First-principles data

spinel cobalt chromite (space group Fd3̄m, cubic) by rSCAN => magnetic moment per atom 0.43 μ_B/atom [observed: saturation moment per atom 0.0257 μB (spinel, 4 K)]
Cu2CdSnO4 (space group P-3m1), +3.6% biaxial strain in the (0001) plane by WC => mean density of states in a window of roughly ±0.2 eV centred on EF 0.595 states/eV per atom, maximum atom-resolved spin moment 0.000 μB
GaAlSb₂ (space group R3m, rhombohedral), at p = 0.5 GPa by GW (G0W0 from PBE) => calculated minimum direct band gap 0.732 eV
HZO (HfZrO₄) (space group I4̄m2, tetragonal) by LDA => calculated minimum direct band gap 4.296 eV
Ag₅CuSn₂ (space group Pmm2, orthorhombic), -1% uniaxial deformation along [010] by PBEsol+D3 => mean density of states in a window of roughly ±0.2 eV centred on EF 0.283 states/eV per atom
Pb₂CdF₆ (space group I4/mmm, tetragonal) by SevenNet-0 (machine-learned potential) => atomic volume 16.1 Å³/atom
Mn₂TiMoO₇ (space group Cm, monoclinic) by PBEsol+U => calculated bandgap energy 1.22 eV
Bi₂FeAlO₆ (space group Fm3̄m, cubic) by PW91 => degree of spin polarisation around EF -96.85 %